With r2SCAN+rVV10, we obtain for a Cl atom (bonded to P) of intact adsorbed PCl3 on uncovered (0001) face of ruthenium (coverage 0.99 per nm²) (remark: at best metastable, as a reacted form is lower) a r(Cl-P) of 2.05 angstrom and a height h above the top non-H atom of the adsorbate-free slab of 3.9 angstrom.